Calculated properties

DFT-HSE06 run on anatase TiO2, Cr-for-Ti substitution, charge +2, spin 1, about Cs symmetry, nucleus: Ti with 6 O at 1.86 to 2.02 Å, 3.0 Å from the atom with the most spin, mean of 2 alike (remark: hardly checked against measurements for such a metal; a lower, rearranged state exists; the ground state is unsure) finished: ⁴⁷Ti principal hyperfine coupling constant (smallest in magnitude) = -2.94 MHz, ⁴⁷Ti hyperfine matrix eigenvalue with the second-largest absolute value = -3.17 MHz, largest-magnitude principal value of the ⁴⁷Ti hyperfine tensor = -4.09 MHz, core correction A1c to the isotropic ⁴⁷Ti HFCC = 0.10 MHz